Calculated properties

Task: estimate the one-shot HSE06 on r²SCAN+rVV10 orbitals and geometries result for a free-standing (0001) film of 3 cation layers cut from wurtzite (P63mc) ZnO (2×2 cell, with 1 × (O²⁻ added on the positive face and O²⁻ taken off on the negative face) per 36 Å² cell) (remark: this method missed its lab check; the k-mesh can miss a band edge).
Answer: ionisation energy (from the bulk band edge, polarization's positive face) 7.74 eV and ionisation energy (from the bulk band edge, polarization's negative face) 7.89 eV

Q: What does B2GP-PLYP-D3(BJ)//ωB97X-D3(BJ) give for electron-impact dissociative attachment of SnOF gas forming SnO and F⁻ (remark: not checked against measurements)?
A: The thermochemical threshold energy at 0 K is -0.61 eV.

Q: What does ωB97M-V//ωB97X-D3(BJ) give for the gas-phase dissociative electron attachment e⁻ + RuCpMe → RuCp⁻ + CH3 (remark: not checked against measurements; a ground state's spin is unsure)?
A: The thermochemical threshold energy at 0 K is 2.40 eV.

Task: estimate the PBE0-D3(BJ) result for the gas-phase reaction CF3Cl → CF2Cl + F.
Answer: C-F distance to the leaving ligand in the reactant 1.322 Å, total Wiberg-Mayer bond order to the leaving ligand 0.92, relaxed force constant of the bond that breaks 582 N/m, Bader charge on the leaving ligand in the reactant -0.64 e and electronic dissociation energy to unrelaxed fragments 511 kJ/mol